Computed values

crystal  experimental value  theory  remark  result
NiSb₂(101) [Pnnm] deposited on SnF₄(001) [I4/mmm]  -  r²SCAN+rVV10 with HSE06 band edges  this method failed a lab check: a barrier's change between two metals on one substrate  electron barrier 0.0222 eV; hole barrier 5.52 eV
Ti₂AlC(0001) [P6₃/mmc] deposited on GaN(101̄0) [P6₃mc]  -  r²SCAN+rVV10 with HSE06 band edges  this method failed a lab check: a barrier's change between two metals on one substrate  electron barrier 0.775 eV; hole barrier 2.42 eV
Cu(001) bonded to polar orthorhombic hafnia-type ZrO₂(100)  Cu on ZrO2: Schottky barrier for electrons = 3.25 eV (ALD film on (100) Si, internal photoemission)  r²SCAN+rVV10 with HSE06 band edges  -  electron barrier 1.37 eV
YCu₅(0001) [P6/mmm] deposited on Mg₃Sb₂(011̄1) [P3̄m1], fit 2  -  r²SCAN+rVV10 with HSE06 band edges  this method failed a lab check: a barrier's change between two metals on one substrate  electron barrier 0.539 eV; hole barrier -0.0211 eV
RuAl(100) [Pm3̄m] deposited on ZnGa₂O₄(100) [Fd3̄m], fit 2  -  r²SCAN+rVV10 with HSE06 band edges  this method failed a lab check: a barrier's change between two metals on one substrate  electron barrier 0.686 eV; hole barrier 3.73 eV
LaMg₃(111) [Fm3̄m] deposited on MgF₂(100) [P4₂/mnm], fit 4  -  r²SCAN+rVV10 with HSE06 band edges  this method failed a lab check: a barrier's change between two metals on one substrate  electron barrier 1.88 eV; hole barrier 7.75 eV
MoO₂(101) [P4₂/mnm] deposited on BaF₂(111) [Fm3̄m]  -  r²SCAN+rVV10 with HSE06 band edges  this method failed a lab check: a barrier's change between two metals on one substrate  electron barrier 2.66 eV; hole barrier 6.18 eV
PtSb(101̄0) [P6₃/mmc] deposited on NaH(100) [Fm3̄m], fit 2  -  r²SCAN+rVV10 with HSE06 band edges  this method failed a lab check: a barrier's change between two metals on one substrate  electron barrier 3.38 eV; hole barrier 1.51 eV
Al(111) [Fm3̄m] deposited on AlN(112̄0) [P6₃mc]  Al on AlN: Schottky barrier for electrons = 1.76 eV (film)  r²SCAN+rVV10 with HSE06 band edges  this method failed a lab check: a barrier's change between two metals on one substrate  electron barrier 2.36 eV; hole barrier 3.28 eV
Pt₂Ge(101̄0) [P6̄2m] deposited on BeS(110) [F4̄3m], fit 2  -  r²SCAN+rVV10 with HSE06 band edges  this method failed a lab check: a barrier's change between two metals on one substrate  electron barrier 2.19 eV; hole barrier 1.89 eV
Ba₂Nb₅O₉(001) [P4/mmm] deposited on MgO(100) [Fm3̄m]  -  r²SCAN+rVV10 with HSE06 band edges  this method failed a lab check: a barrier's change between two metals on one substrate  electron barrier 3.32 eV; hole barrier 3.37 eV
Ti(0001) [P6₃/mmc] deposited on CuAlS₂(101) [I4̄2d]  -  r²SCAN+rVV10 with HSE06 band edges  this method failed a lab check: a barrier's change between two metals on one substrate  electron barrier 1.29 eV; hole barrier 1.85 eV